We ran rev-vdW-DF2 on the reaction Al(CH3)3* + MoF6* → Al(CH3)3F* + MoF5* on Mo(110) (remark: this method puts whole depositions too far uphill; an adsorbed state has a lower form, perhaps behind a barrier) and found that its surface reaction energy ΔE, each adsorbate in its own cell is -1.72 eV.

When a chromium adatom on cobalt (0001) is calculated with RPBE (remark: the same calculation in r2SCAN+rVV10 missed its lab check on barriers; functionals disagree on its spin), the lowest hopping diffusion barrier is 0.087 eV.

We ran r2SCAN+rVV10 on Cu_6/h-BN monolayer (most stable structure located, not reacted with the substrate) (remark: this method missed its lab check) and found that its −E_form per atom of the adsorbed cluster, relative to isolated adatoms (positive = stable) is 1.72 eV, its energy cost of splitting off one atom as an isolated adatom is 2.55 eV, its ΔE per atom relative to bulk metal is 1.84 eV, its energy released per atom on forming the adsorbed cluster from free gas-phase atoms (positive if exothermic) is 2.29 eV, its dissociation energy into adsorbed 4-atom and 2-atom clusters is 2.37 eV and its dissociation energy into adsorbed 3-atom and 3-atom clusters is 3.28 eV.

When an inhibitor layer of 1-hexene (bound by BuCHCH2 → C6H11* + ½ H2) on clean Cu(111) (1.48 nm² slab cell, inhibitor loading 0.7 molecules/nm²) is calculated with r2SCAN+rVV10, the work function φ is 4.34 eV.

We ran PBE0-D3(BJ) on gaseous Nb(N(CH3)2)5 and found that its shortest bond length from the central Nb to a ligand N atom is 1.983 Å, its maximum Nb-N bond length (center to ligand) is 2.04 Å, its q_IAO(Nb) of the central atom is 1.49 e and its Bader charge of the central Nb atom is 2.52 e.

We ran transition-state theory on r2SCAN+rVV10 on the reaction RuCpEt(CO)2 → Ru(C5H5)Et(CO)* + CO (RuCpEt(CO)2 = dicarbonyl(cyclopentadienyl)(ethyl)ruthenium) on β-Si3N4(0001) with mixed OH/NH termination (6.0 and 6.0 groups per nm², respectively) (supercell area 1.50 nm², p_gas = 10 Pa) (remark: this method missed its lab check on sticking probabilities; the slab has a lower form; with estimated vibrations) and found that its log10 of the net rate per site in s⁻¹ at 150 °C, ignoring competing reactions is -18.5, its log10 of the net rate per site in s⁻¹ at 250 °C, ignoring competing reactions is -15.2, its log10 of the net rate per site in s⁻¹ at 350 °C, ignoring competing reactions is -13.0 and its log10 of the net rate per site in s⁻¹ at 450 °C, ignoring competing reactions is -11.3.

We ran DFT (PBEsol) on (Dy, F) co-doped rutile TiO2 with 1 Dy replacing Ti and 1 F replacing O in 8 formula units (T = 0 K, single domain, strain fixed at the zero-stress geometry, most favorable configuration found, SG Cm, ideal rutile cell axes, a ≤ b) (remark: the same calculation in r2SCAN+rVV10 missed its lab check; undoped rutile TiO2 comes out much too soft) and found that its average static dielectric constant is 61.2, its a-axis static dielectric constant is 61.4, its static dielectric constant along b is 61.4 and its zero-frequency relative permittivity for E ∥ c is 60.8.

We ran r2SCAN+rVV10 on polar orthorhombic (Pca21) ZrO2 with Ge on 6.25% of the cation sites ((001) film at -1% biaxial strain, one quasi-random Zr30Ge2O64 cell, single domain, axis 1 the long one and 3 along the polarization as counted from fluorite) (remark: not checked against measurements) and found that its stiffness tensor element c44 is 83 GPa, its stiffness tensor element c55 is 75 GPa and its stiffness tensor element c66 is 117 GPa.

When one Mo atom on freestanding single-layer h-BN with an isolated N monovacancy (deposited from above, final relaxed position, 71 atoms in the periodic sheet) is calculated with r2SCAN+rVV10, the top filled electronic level, measured from the vacuum level on the side where the atom sits is -4.41 eV and the LUMO energy relative to the vacuum level on the atom's side is -2.68 eV.

We ran r2SCAN meta-GGA on a regular O atom near the interface of amorphous Al2O3 on β-Ga2O3(-201) (2.6 Å into the amorphous Al2O3 from interface 2, total charge +1, reaction: O-H → H on another O, sought towards the channel's middle) (remark: one path at one site in one model; the products have a lower arrangement; only H's modes are counted, with one too many at the saddle; not checked against measurements) and found that its zero-point energy of the transition state minus that of the reactant state, with hydrogen is -0.032 eV, its ZPE correction to the forward barrier (D) is -0.022 eV, its ZPVE correction to the reverse reaction barrier with H is -0.033 eV, its zero-point vibrational energy correction to the reverse activation barrier, deuterium isotope is -0.023 eV, its change in reaction energy due to zero-point energy, for hydrogen is 0.001 eV and its ZPE correction to ΔE_rxn with D in place of H is 0.001 eV.

We ran ωB97M-V without VV10//ωB97X-D3(BJ) on gaseous CuCl(NMe3) (name: chloro(trimethylamine)copper) (remark: not checked against measurements) and found that its α_iso (static, electronic) is 12.8 Å³.

We ran r2SCAN meta-GGA on a pair made of a Si dopant on a Hf site and a Sn dopant on a Hf site in baddeleyite-type HfO2 (charge -2, C1 symmetry, atom: the defect's Si, with 4 O as neighbours) (remark: the structure may be metastable in r2SCAN) and found that its single-atom spring constant k_max along the stiffest direction with all other atoms clamped is 39.7 eV/Å², its middle eigenvalue of the on-site force-constant matrix with all other atoms held fixed is 36.6 eV/Å² and its minimum principal value of the onsite force-constant tensor Φii (all other atoms clamped) is 31.8 eV/Å².